Computed values

Within harmonic transition-state theory on rev-vdW-DF2, the reaction Ru(PhEt)(chd)* → Ru(cyclo[CH2CHCHCHCHCH])(PhEt)* + H* on Ru(0001) precovered with 7.5 CO per nm² (1.59 nm² cell, PhEt: ethylbenzene, chd: 1,3-cyclohexadiene) (remark: this method missed its lab check on clean surfaces' barriers; may be too fast, as any rise to the separated fragments isn't counted) is found to have a log10 of the forward rate constant in s⁻¹ (200 °C) of 6.9, a log10 of the forward rate constant in s⁻¹ (300 °C) of 8.0 and a log10 of the forward rate constant in s⁻¹ (400 °C) of 8.7.
dissociation of adsorbed CH₃OH into adsorbed CH₃ and OH on Rh(211) with 1.7 ethylcyclopentadienyl (EtCp) per nm² already adsorbed (1.78 nm² cell) was studied in harmonic transition-state theory on RPBE//rev-vdW-DF2 (remark: a lower path, on which other bonds change too, may exist), where its log10 of the forward rate constant in s⁻¹ (200 °C) equals -4.6, its log10 of the forward rate constant in s⁻¹ (300 °C) equals -1.6, its log10 of the forward rate constant in s⁻¹ (400 °C) equals 0.6, its log10 of the backward rate constant in s⁻¹ (300 °C, per site at unit coverages) equals -10.0 and its log10 of the reaction probability per collision from the gas (300 °C, if the layer doesn't block it) equals -17.7.
the reaction Ir(cyclo[CCH2CH2CHCHCH2CH2CH])(Cp)* → Ir(Cp)* + cyclo[CCH2CH2CHCHCH2CH2CH]* on Ir(100) was studied in harmonic transition-state theory on rev-vdW-DF2 (remark: this method missed its lab check on barriers; an adsorbate's ring lies on the surface, and has nearly left its metal; the saddle is mainly another motion than the bond's breaking; further bonds break past the saddle), where its log10 of the forward rate constant in s⁻¹ (200 °C) equals 3.2, its log10 of the forward rate constant in s⁻¹ (300 °C) equals 5.1 and its log10 of the forward rate constant in s⁻¹ (400 °C) equals 6.5.
the reaction Mo(acac)2* + H* → Mo(acac)* + Hacac* on Mo(111) (Hacac: acetylacetone (enol), acac: acetylacetonate) was studied in harmonic transition-state theory on r2SCAN+rVV10//rev-vdW-DF2 (remark: the same calculation in rev-vdW-DF2 missed its lab check on barriers; a much lower path may exist; only an estimate, as no saddle converged), where its log10 of the forward rate constant in s⁻¹ (200 °C, per site at unit coverages) equals -34.4, its log10 of the forward rate constant in s⁻¹ (300 °C, per site at unit coverages) equals -26.2, its log10 of the forward rate constant in s⁻¹ (400 °C, per site at unit coverages) equals -20.4 and its log10 of the backward rate constant in s⁻¹ (300 °C, per site at unit coverages) equals -16.7.